Compound, Symmetry, Case, Functional, Remark, D(E) averaged from about 0.4 eV below to about 0.4 eV above EF [states/eV per atom]
WN (tungsten mononitride), #186, "neutral O interstitial defect, 36-atom cell", r²SCAN, -, 0.514
Ti3W2Si3, P63/mcm, -, optB88-vdW, "doubtful: the average over energy may be far from the value at the Fermi level itself, and can even change the other way", 0.700